Crystal & Symmetry & System & Method & Remark & Result \\
\hline
ordered In0.5Al0.5P & P-4m2, tetragonal & Co at an interstitial site (Co_i), chemical potentials referenced to the elemental phases & HSE06 hybrid DFT & a lower state may be missing; a hybrid suits this metal reservoir poorly; not checked against measurements & formation energy (EF = Eg/2) 1.04 eV; ground-state defect charge for EF − EV = Eg/2 1 e; energy of formation for net charge +2 with the electron chemical potential at the VBM -0.44 eV; energy of formation for net charge +1 with the electron chemical potential at the VBM -0.09 eV; energy of formation for net charge 0 with the electron chemical potential at the VBM 1.81 eV \\
ordered Mg0.75Cd0.25Te & P-43m, cubic & vanadium dopant on a Cd site, ordered alloy, chemical potentials referenced to the elemental phases & HSE06 hybrid DFT & a hybrid suits this metal reservoir poorly; not checked against measurements & formation energy (EF = Eg/2) 0.04 eV; ground-state defect charge for EF − EV = Eg/2 0.00 e; energy of formation for net charge +1 with the electron chemical potential at the VBM -0.88 eV; energy of formation for net charge 0 with the electron chemical potential at the VBM 0.04 eV \\
galena (lead(II) sulfide) & - & As at an interstitial site (As_i), chemical potentials referenced to the elemental phases & HSE06 hybrid DFT & a lower state may be missing; not checked against measurements & formation energy (EF = Eg/2) 2.81 eV; ground-state defect charge for EF − EV = Eg/2 1 e; energy of formation for net charge +1 with the electron chemical potential at the VBM 2.41 eV; energy of formation for net charge -1 with the electron chemical potential at the VBM 3.31 eV \\
wurtzite BeO & P63mc & Re on Be's site, with the pure elements as reservoirs & HSE06 hybrid DFT & a hybrid suits this metal reservoir poorly; not checked against measurements & formation energy (EF = Eg/2) 10.90 eV; ground-state defect charge for EF − EV = Eg/2 1 e; energy of formation for net charge +4 with the electron chemical potential at the VBM 0.47 eV; energy of formation for net charge +3 with the electron chemical potential at the VBM 0.71 eV; energy of formation for net charge +2 with the electron chemical potential at the VBM 2.79 eV; energy of formation for net charge +1 with the electron chemical potential at the VBM 6.12 eV \\
ferroelectric lithium niobate & R3c, rhombohedral & Si dopant on an O site (Si_O), chemical potentials referenced to the elemental phases & HSE06 hybrid DFT & an unsure finite-size correction; not checked against measurements & formation energy (EF = Eg/2) -2.29 eV \\
ZnTe (zinc telluride) & - & Pd dopant on a Zn site (Pd_Zn), chemical potentials referenced to the elemental phases & HSE06 hybrid DFT & a hybrid suits this metal reservoir poorly; not checked against measurements & formation energy (EF = Eg/2) 1.22 eV; ground-state defect charge for EF − EV = Eg/2 -1 e; energy of formation for net charge +1 with the electron chemical potential at the VBM 1.55 eV; energy of formation for net charge 0 with the electron chemical potential at the VBM 1.61 eV; energy of formation for net charge -1 with the electron chemical potential at the VBM 2.38 eV; energy of formation for net charge -2 with the electron chemical potential at the VBM 3.98 eV \\
orthorhombic antimony triselenide & - & Pd at an interstitial site (Pd_i), chemical potentials referenced to the elemental phases & HSE06 hybrid DFT & a lower state may be missing; a hybrid suits this metal reservoir poorly; not checked against measurements & formation energy (EF = Eg/2) 0.15 eV; ground-state defect charge for EF − EV = Eg/2 0.00 e; energy of formation for net charge +4 with the electron chemical potential at the VBM -1.50 eV; energy of formation for net charge +2 with the electron chemical potential at the VBM -1.13 eV; energy of formation for net charge 0 with the electron chemical potential at the VBM 0.15 eV; energy of formation for net charge -2 with the electron chemical potential at the VBM 2.24 eV \\
ordered In0.25Al0.75P & P-43m, cubic & Mo dopant on an In site (Mo_In), ordered alloy, chemical potentials referenced to the elemental phases & HSE06 hybrid DFT & a hybrid suits this metal reservoir poorly; not checked against measurements & formation energy (EF = Eg/2) 2.11 eV; ground-state defect charge for EF − EV = Eg/2 1 e; energy of formation for net charge +1 with the electron chemical potential at the VBM 0.91 eV; energy of formation for net charge 0 with the electron chemical potential at the VBM 2.27 eV; energy of formation for net charge -1 with the electron chemical potential at the VBM 4.16 eV \\
ordered Ga0.75Al0.25P & P-43m, cubic & Mo dopant on a Ga site (Mo_Ga), ordered alloy, chemical potentials referenced to the elemental phases & rev-vdW-DF2 with HSE06 band edges & not checked against measurements & formation energy (EF = Eg/2) 2.65 eV; ground-state defect charge for EF − EV = Eg/2 0.00 e \\